Simulation summary

Formula & Space group & System & Method & Remark & Result \\
\hline
tetragonal HfTi$_2$AlB & P4/mmm & - & r2SCAN & - & DOS within ~0.2 eV of E$_F$ 0.538 states/eV per atom \\
cubic Ca$_6$InGaO$_2$ & Fm-3m & - & PBEsol+D3(BJ) & - & DOS within ~0.2 eV of E$_F$ 0.736 states/eV per atom \\
cubic MgTiRuIr & F-43m & (111) biaxial strain, ε = +1% & HSE06 & - & DOS within ~0.2 eV of E$_F$ 0.489 states/eV per atom; average Fermi velocity 6.082 10⁵ m/s; strain-induced change in total energy 3.095 meV/atom; average in-plane stress (σ$_{xx}$ + σ$_{yy}$)/2 (tensile > 0) 3.352 GPa \\
orthorhombic YGa & Cmcm & same cell size and shape as YSi & r2SCAN+D3(BJ)-ATM & - & DOS within ~0.2 eV of E$_F$ 0.700 states/eV per atom; average Fermi velocity 3.299 10⁵ m/s \\
tetragonal TaMo$_2$ & P4/mmm & - & PBEsol & - & DOS within ~0.2 eV of E$_F$ 0.469 states/eV per atom; Hill shear modulus 107.9 GPa; Young's modulus (Voigt–Reuss–Hill average) 284.2 GPa; elastic stiffness constant C$_{11}$ 446.9 GPa; elastic stiffness constant C$_{12}$ 163.3 GPa; elastic stiffness constant C$_{13}$ 165.3 GPa \\
monoclinic Ag$_5$Sn & C2 & - & HSE06 & - & DOS within ~0.2 eV of E$_F$ 0.236 states/eV per atom \\
tetragonal Ba$_2$TaSnO$_6$ & P4/mmm & - & LDA & - & DOS within ~0.2 eV of E$_F$ 0.180 states/eV per atom \\
TiW2Mo2C5 & P3m1 & - & r2SCAN & - & DOS within ~0.2 eV of E$_F$ 0.318 states/eV per atom; spin polarization P close to the Fermi level 25.01 %; highest spin moment of any atom 0.389 Bohr magnetons \\
Mg2AsH & R-3m & - & r2SCAN & - & DOS within ~0.2 eV of E$_F$ 0.052 states/eV per atom \\
tetragonal LaOsGe$_3$ & I4mm & - & BEEF-vdW & - & DOS within ~0.2 eV of E$_F$ 0.416 states/eV per atom \\
cubic Mn$_2$CoSn & F-43m & (111) biaxial strain, ε = -2% & HSE06 & - & DOS within ~0.2 eV of E$_F$ 0.225 states/eV per atom; strain-induced change in total energy 9.241 meV/atom; average in-plane stress (σ$_{xx}$ + σ$_{yy}$)/2 (tensile > 0) -5.163 GPa \\
trigonal TiCo$_2$ZnGe$_2$ & P-3m1 & same cell size and shape as ScCo$_2$ZnGe$_2$ & LDA & - & DOS within ~0.2 eV of E$_F$ 0.767 states/eV per atom \\
cubic Y$_2$IrRh & Fm-3m & - & LDA & - & DOS within ~0.2 eV of E$_F$ 0.437 states/eV per atom; average Fermi velocity 4.591 10⁵ m/s \\
rhombohedral Au$_2$Cd$_3$ & R-3m & - & HSE06 & - & DOS within ~0.2 eV of E$_F$ 0.247 states/eV per atom \\
Pd3AuInSn & P3m1 & - & r2SCAN+SOC & - & DOS within ~0.2 eV of E$_F$ 0.386 states/eV per atom \\
tetragonal V$_2$Pt$_3$Zn & P4/mmm & - & PBEsol & - & DOS within ~0.2 eV of E$_F$ 0.600 states/eV per atom; Hill shear modulus 120.7 GPa; Young's modulus (Voigt–Reuss–Hill average) 310.1 GPa; elastic stiffness constant C$_{11}$ 490.4 GPa; elastic stiffness constant C$_{12}$ 87.41 GPa; elastic stiffness constant C$_{13}$ 162.6 GPa \\
TaMoW2 & Fm-3m & on the lattice of TaNbW2 & rSCAN & - & DOS within ~0.2 eV of E$_F$ 0.380 states/eV per atom; average Fermi velocity 7.846 10⁵ m/s \\
monoclinic RbAgAlF$_6$ & C2 & - & LDA & doubtful: the average over energy may be far from the value at the Fermi level itself, and can even change the other way & DOS within ~0.2 eV of E$_F$ 1.024 states/eV per atom \\
monoclinic Nb$_5$VMo$_2$ & C2 & ε = -4.5% along [100], all other strain components zero & PBEsol & - & DOS within ~0.2 eV of E$_F$ 0.930 states/eV per atom; strain-induced change in total energy 30.89 meV/atom; σ (uniaxial, tension positive) -14.88 GPa \\
Mg2Pd3Sb & P-3m1 & +2.4% biaxial strain in the (0001) plane, other dimensions held & vdW-DF & - & DOS within ~0.2 eV of E$_F$ 0.351 states/eV per atom; average in-plane stress (σ$_{xx}$ + σ$_{yy}$)/2 (tensile > 0) 4.532 GPa \\
orthorhombic Sn$_6$TeSe$_3$ & Amm2 & - & SCAN & - & DOS within ~0.2 eV of E$_F$ 0.360 states/eV per atom \\
tetragonal Au$_2$Bi$_2$O$_2$SSe & P4mm & same cell size and shape as Ag$_2$Bi$_2$O$_2$SSe & rev-vdW-DF2 & - & DOS within ~0.2 eV of E$_F$ 0.083 states/eV per atom \\
MnPd8 & I4/mmm & - & HSE06 & - & DOS within ~0.2 eV of E$_F$ 0.464 states/eV per atom; spin polarization P close to the Fermi level -57.93 %; highest spin moment of any atom 4.440 Bohr magnetons \\
half-Heusler VCoSb & - & 2.5 GPa & LDA & - & DOS within ~0.2 eV of E$_F$ 1.274 states/eV per atom; average Fermi velocity 1.198 10⁵ m/s; spin polarization P close to the Fermi level 89.12 %; highest spin moment of any atom 0.927 Bohr magnetons \\